Calculated properties

The reaction [C2H3O2]* + HfCp2Cl2 → Cl* + [C2H3O2]Hf(C5H5)2Cl (HfCp2Cl2 = dichlorobis(cyclopentadienyl)hafnium) at a full inhibitor layer of acetic acid (bound by AcOH + OH* → C2H3O2* + H2O; 3.4 per nm²) on amorphous SiO2 with 4.1 OH per nm² (1.45 nm² cell, gas at 10 Pa) was studied in transition-state theory on rev-vdW-DF2//r²SCAN+rVV10 (remark: not checked against measurements; a spectator ligand has slipped on or left its metal; from a constrained structure, not a true saddle; one patch of a glass that a learned potential made; the slab has a lower form; with estimated vibrations), where its Arrhenius activation energy for reaction from the adsorbed state (250 °C) equals 2.19 eV, its log10 of the surface reaction rate constant relative to the adsorbed state, k in s⁻¹, T = 250 °C equals -10.6, its log10 kr (reverse reaction, kr in s⁻¹) at 250 °C equals 1.1 and its log10 of the reaction probability at 250 °C equals -21.2.